Computed values

When a sheet of InSe is calculated with r2SCAN+D4+SOC, the VBM depth below vacuum is 6.20 eV.
When a sheet of GeSe (+0.75% uniaxial strain along a shortest lattice vector) is calculated with PBEsol, the VBM depth below vacuum is 4.35 eV.
When an ultrathin sheet of GeSb2Se2Te2 (uniaxial strain εxx = -1.5%, x ∥ shortest lattice vector) is calculated with HSE06@PBE (remark: doubtful), the VBM depth below vacuum is 6.11 eV.
We ran HSE06 on a sheet of WMoS4 and found that its VBM depth below vacuum is 6.24 eV.